Computed values

Ag2TcI6 [R-3], Sb substituting for Tc, 1 in 4; r2SCAN+rVV10; near-Fermi-level density of states (DOS, window half-width ≈ 0.4 eV): 0.797 states/eV per atom
PdAg5Sn2 [P3m1]; DFT-r2SCAN; near-Fermi-level density of states (DOS, window half-width ≈ 0.4 eV): 0.319 states/eV per atom
Ba4MgAg2 [P63/mmc]; BLYP; near-Fermi-level density of states (DOS, window half-width ≈ 0.4 eV): 0.917 states/eV per atom
Fe3Co4NiB4 [Cm], Ru_Fe defect (next to 4 B, 5 Co, 3 Fe and 3 Ni), 1 in 9; DFT-r2SCAN; near-Fermi-level density of states (DOS, window half-width ≈ 0.4 eV): 0.555 states/eV per atom; spin polarisation near the Fermi level: -52.45 %; net spin magnetisation per cell: 38.17 Bohr magnetons; largest local magnetic moment (spin contribution): 2.707 Bohr magnetons